DFT results

Compound & Theory & Remark & Reaction enthalpy at 298 K [eV] \\
\hline
reaction MoCp2Cl2(g) + 10/3 N2O(g) → Mo(s) + 4/3 CpH(g) + 10/3 CO(g) + 10/3 N2(g) + 2 HCl(g) & ωB97M(2) with measured sublimation enthalpies & the same calculation in ωB97M-V missed its lab check & -6.35 \\